G0W0@r2SCAN gives Rb2S3 (rubidium trisulfide) (Cmc2_1) a least direct gap by G0W0 from r2SCAN of 3.43 eV and an excess of the least direct gap over the band gap by G0W0 from r2SCAN of 0.05 eV.